Calculated properties

## orthorhombic Ca3 F8 Mg1 (No. 71), cell parameters taken from MgCd₃F₈
DFT (r2SCAN) results
average high-frequency dielectric constant: 2.037
zero-frequency electronic refractive index (directional average): 1.427

## monoclinic Hf1 Pt1 S8 Zr2 (No. 12)
hybrid DFT (HSE06) results
atomic volume: 22.4 A^3/atom